Crystal	Symmetry	Method	Remark	Result
Pd7Cu	Fmmm, no. 69	DFT (r2SCAN)	-	calculated band gap 0.00 eV
Sn2P3O10	Cm	MACE-MPA-0 (machine-learned potential)	doubtful: it relaxed to a cell whose proportions differ from the given one's by over 8%; without LO-TO splitting	highest zone-center phonon frequency 1114 cm⁻¹